crystal, symmetry, system, method, result
ordered Ta0.5Nb0.5C, "P-6m2, No. 187", "biaxial ε∥ = +0.75%, (10-10) plane", AM05, electronic density of states at the Fermi level N(EF) 0.806 states/eV per atom; ⟨vF⟩ 3.699 10⁵ m/s
aluminium (Al), "Fm-3m, No. 225", -, RPBE, electronic density of states at the Fermi level N(EF) 0.417 states/eV per atom
Sn2CGe, "R3m, No. 160", -, revPBE, electronic density of states at the Fermi level N(EF) 0.168 states/eV per atom
CSi2, "C2/m, No. 12", "biaxial ε∥ = -1.6%, (100) plane", DFT-PBE, "electronic density of states at the Fermi level N(EF) 0.214 states/eV per atom; total energy per atom referenced to zero strain 5.624 meV/atom; average in-plane normal stress (+ tensile, − compressive) -4.085 GPa"